DFT results

At the PBEsol level, NbTi3O8 (No. 25) (applied [010]–[100] shear of +2.25%) shows a nearest-neighbor distance averaged over all atoms of 1.869 angstrom, a shortest O–X distance (X in the first shell) of 1.791 angstrom and a distance from O to its farthest first-shell neighbor of 2.035 angstrom.
According to PBEsol, Co2PtSi6 (No. 164) (using the Co2NiSi6 cell parameters) has a nearest-neighbor distance averaged over all atoms of 2.231 angstrom and a ⟨d_NN⟩ (Pt site, 8-fold coordination) of 2.407 angstrom.